DFT results

## KAuS [Cmcm], -2.4% uniaxial strain along [001], other dimensions held
PBEsol results
average nearest-neighbor distance ⟨d$_{NN}$⟩: 2.603 angstrom
shortest center-to-vertex distance in the K coordination polyhedron: 3.200 angstrom
longest center-to-vertex distance in the K coordination polyhedron: 3.785 angstrom

## monoclinic PdSeS [No. 14], -2.4% equibiaxial strain in (010), other strain components zero
PBEsol results
average nearest-neighbor distance ⟨d$_{NN}$⟩: 2.260 angstrom
shortest center-to-vertex distance in the Pd coordination polyhedron: 2.304 angstrom
longest center-to-vertex distance in the Pd coordination polyhedron: 2.418 angstrom

## trigonal YScInN$_3$ [No. 156], strained +3% in shear between [11$\bar{2}$0] and [1$\bar{1}$00]
PBE results
average nearest-neighbor distance ⟨d$_{NN}$⟩: 2.313 angstrom
shortest center-to-vertex distance in the Y coordination polyhedron: 2.378 angstrom
longest center-to-vertex distance in the Y coordination polyhedron: 2.404 angstrom

## rhombohedral AuCu$_3$OS [No. 160], same cell size and shape as AgCu$_3$OS
PBE results
average nearest-neighbor distance ⟨d$_{NN}$⟩: 1.997 angstrom
⟨d$_{NN}$⟩ (Au site, 2-fold coordination): 2.299 angstrom

## Hf$_4$Se$_3$S$_3$Te$_2$, 2D slab, same cell size and shape as Pt$_4$Se$_3$S$_3$Te$_2$
PBE+D3(BJ) results
average nearest-neighbor distance ⟨d$_{NN}$⟩: 2.630 angstrom
distance between the outermost atomic planes: 9.579 angstrom
⟨d$_{NN}$⟩ (Hf site, 6-fold coordination): 2.679 angstrom

## VSnS$_4$, 2D slab, both in-plane lattice constants changed by +0.75%
PBEsol results
average nearest-neighbor distance ⟨d$_{NN}$⟩: 2.400 angstrom
distance between the outermost atomic planes: 2.841 angstrom
shortest center-to-vertex distance in the S coordination polyhedron: 2.357 angstrom
longest center-to-vertex distance in the S coordination polyhedron: 2.591 angstrom

## rhombohedral Fe$_2$O$_3$ [No. 167], -3% strain along the [0001] axis, no transverse cell relaxation
PBE results
average nearest-neighbor distance ⟨d$_{NN}$⟩: 1.878 angstrom
shortest center-to-vertex distance in the Fe coordination polyhedron: 1.878 angstrom
longest center-to-vertex distance in the Fe coordination polyhedron: 1.950 angstrom

## orthorhombic NbWO$_4$ [No. 65], strained +4.5% in shear between [001] and [100]
PBEsol results
average nearest-neighbor distance ⟨d$_{NN}$⟩: 1.993 angstrom
shortest center-to-vertex distance in the O coordination polyhedron: 1.959 angstrom
longest center-to-vertex distance in the O coordination polyhedron: 2.083 angstrom

## Sc3InN4 [C2/m], -1.5% biaxial strain in the (001) plane, other dimensions held
PBE results
average nearest-neighbor distance ⟨d$_{NN}$⟩: 2.219 angstrom
shortest center-to-vertex distance in the N coordination polyhedron: 2.200 angstrom
longest center-to-vertex distance in the N coordination polyhedron: 2.340 angstrom

## Na3LiZn2S4 [Imm2], +2.4% uniaxial strain along [100], other dimensions held
r2SCAN results
average nearest-neighbor distance ⟨d$_{NN}$⟩: 2.488 angstrom
shortest center-to-vertex distance in the Li coordination polyhedron: 2.310 angstrom
longest center-to-vertex distance in the Li coordination polyhedron: 2.363 angstrom

## spinel MgRh$_2$O$_4$ [No. 227], +2% equibiaxial strain in (111), other strain components zero
PBEsol results
average nearest-neighbor distance ⟨d$_{NN}$⟩: 2.051 angstrom
shortest center-to-vertex distance in the Mg coordination polyhedron: 2.036 angstrom
longest center-to-vertex distance in the Mg coordination polyhedron: 2.054 angstrom

## HfZrSi2O8 [Pm], on the lattice of HfZrTi2O8
PBE results
average nearest-neighbor distance ⟨d$_{NN}$⟩: 1.749 angstrom
⟨d$_{NN}$⟩ (Si site, 5-fold coordination): 1.726 angstrom

## rhombohedral PbSnAs$_2$ [No. 160], same cell size and shape as PbGeAs$_2$
PBE+D3(BJ) results
average nearest-neighbor distance ⟨d$_{NN}$⟩: 2.629 angstrom
⟨d$_{NN}$⟩ (Sn site, 4-fold coordination): 2.610 angstrom

## cubic NiSi [No. 221], same cell size and shape as NiGa
PBE results
average nearest-neighbor distance ⟨d$_{NN}$⟩: 2.529 angstrom
⟨d$_{NN}$⟩ (Si site, 8-fold coordination): 2.529 angstrom

## NbW$_2$S$_6$, 2D slab, both in-plane lattice constants changed by +1%
PBEsol results
average nearest-neighbor distance ⟨d$_{NN}$⟩: 2.409 angstrom
distance between the outermost atomic planes: 3.106 angstrom
shortest center-to-vertex distance in the W coordination polyhedron: 2.401 angstrom
longest center-to-vertex distance in the W coordination polyhedron: 2.412 angstrom

## orthorhombic In$_2$B$_2$P$_3$As [No. 25], +1.5% equibiaxial strain in (100), other strain components zero
PBEsol results
average nearest-neighbor distance ⟨d$_{NN}$⟩: 2.194 angstrom
shortest center-to-vertex distance in the In coordination polyhedron: 2.504 angstrom
longest center-to-vertex distance in the In coordination polyhedron: 2.590 angstrom

## PtCrO2 [R-3m], on the lattice of PtCoO2
PBEsol results
average nearest-neighbor distance ⟨d$_{NN}$⟩: 1.918 angstrom
⟨d$_{NN}$⟩ (Cr site, 6-fold coordination): 1.907 angstrom

## hexagonal CrNiSb [No. 189], +1% equibiaxial strain in (0001), other strain components zero
PBEsol results
average nearest-neighbor distance ⟨d$_{NN}$⟩: 2.567 angstrom
shortest center-to-vertex distance in the Sb coordination polyhedron: 2.492 angstrom
longest center-to-vertex distance in the Sb coordination polyhedron: 2.755 angstrom

## cubic ordered Al$_{0.25}$In$_{0.75}$P [No. 215], +2% strain along the [110] axis, no transverse cell relaxation
PBEsol results
average nearest-neighbor distance ⟨d$_{NN}$⟩: 2.458 angstrom
shortest center-to-vertex distance in the In coordination polyhedron: 2.548 angstrom
longest center-to-vertex distance in the In coordination polyhedron: 2.562 angstrom

## hafnon (HfSiO$_4$), strained +3% in shear between [110] and [001]
PBEsol results
average nearest-neighbor distance ⟨d$_{NN}$⟩: 1.708 angstrom
shortest center-to-vertex distance in the Hf coordination polyhedron: 2.092 angstrom
longest center-to-vertex distance in the Hf coordination polyhedron: 2.269 angstrom

## trigonal K$_2$TiF$_6$ [No. 164], strained +1.5% in shear between [11$\bar{2}$0] and [1$\bar{1}$00]
PBEsol results
average nearest-neighbor distance ⟨d$_{NN}$⟩: 2.078 angstrom
shortest center-to-vertex distance in the Ti coordination polyhedron: 1.871 angstrom
longest center-to-vertex distance in the Ti coordination polyhedron: 1.874 angstrom

## monoclinic FeMoSi$_2$ [No. 4], +2% equibiaxial strain in (001), other strain components zero
PBEsol results
average nearest-neighbor distance ⟨d$_{NN}$⟩: 2.351 angstrom
shortest center-to-vertex distance in the Mo coordination polyhedron: 2.460 angstrom
longest center-to-vertex distance in the Mo coordination polyhedron: 2.912 angstrom

## tetragonal ordered CdS$_{0.5}$Se$_{0.5}$ [No. 115], strained +1.2% in shear between [100] and [001]
PBEsol results
average nearest-neighbor distance ⟨d$_{NN}$⟩: 2.553 angstrom
shortest center-to-vertex distance in the S coordination polyhedron: 2.532 angstrom
longest center-to-vertex distance in the S coordination polyhedron: 2.533 angstrom

## tetragonal Mo$_2$CuNiAl$_8$ [No. 123], -3.6% equibiaxial strain in (100), other strain components zero
PBEsol results
average nearest-neighbor distance ⟨d$_{NN}$⟩: 2.485 angstrom
shortest center-to-vertex distance in the Al coordination polyhedron: 2.476 angstrom
longest center-to-vertex distance in the Al coordination polyhedron: 3.088 angstrom

## tetragonal NaAlSi [No. 129], +2.25% equibiaxial strain in (001), other strain components zero
PBEsol results
average nearest-neighbor distance ⟨d$_{NN}$⟩: 2.771 angstrom
shortest center-to-vertex distance in the Na coordination polyhedron: 3.147 angstrom
longest center-to-vertex distance in the Na coordination polyhedron: 3.583 angstrom

## TaP [I41md], -2.4% uniaxial strain along [100], other dimensions held
r2SCAN results
average nearest-neighbor distance ⟨d$_{NN}$⟩: 2.507 angstrom
shortest center-to-vertex distance in the Ta coordination polyhedron: 2.502 angstrom
longest center-to-vertex distance in the Ta coordination polyhedron: 2.515 angstrom

## ferberite (FeWO4) [P2/c], +1.6% uniaxial strain along [001], other dimensions held
PBE results
average nearest-neighbor distance ⟨d$_{NN}$⟩: 1.912 angstrom
shortest center-to-vertex distance in the O coordination polyhedron: 1.828 angstrom
longest center-to-vertex distance in the O coordination polyhedron: 2.139 angstrom

## tetragonal Pb$_2$HfSnO$_6$ [No. 87], +1.6% equibiaxial strain in (100), other strain components zero
PBEsol results
average nearest-neighbor distance ⟨d$_{NN}$⟩: 2.198 angstrom
shortest center-to-vertex distance in the Pb coordination polyhedron: 2.670 angstrom
longest center-to-vertex distance in the Pb coordination polyhedron: 3.209 angstrom

## rhombohedral NaLiNb$_2$O$_6$ [No. 146], strained +4.5% in shear between [0001] and [11$\bar{2}$0]
PBE results
average nearest-neighbor distance ⟨d$_{NN}$⟩: 1.963 angstrom
shortest center-to-vertex distance in the Nb coordination polyhedron: 1.884 angstrom
longest center-to-vertex distance in the Nb coordination polyhedron: 2.149 angstrom

## cubic BaTiO$_3$ [No. 221], +1.6% equibiaxial strain in (001), other strain components zero
r2SCAN results
average nearest-neighbor distance ⟨d$_{NN}$⟩: 2.180 angstrom
shortest center-to-vertex distance in the Ba coordination polyhedron: 2.847 angstrom
longest center-to-vertex distance in the Ba coordination polyhedron: 2.869 angstrom

## Ga4AlP2As3 [R3m], -2.25% biaxial strain in the (0001) plane, other dimensions held
PBEsol results
average nearest-neighbor distance ⟨d$_{NN}$⟩: 2.363 angstrom
shortest center-to-vertex distance in the Ga coordination polyhedron: 2.334 angstrom
longest center-to-vertex distance in the Ga coordination polyhedron: 2.431 angstrom

## YTaSe4 [P-6m2, #187], on the lattice of InTaSe4
r2SCAN+D3(BJ) results
average nearest-neighbor distance ⟨d$_{NN}$⟩: 2.710 angstrom
⟨d$_{NN}$⟩ (Y site, 6-fold coordination): 2.804 angstrom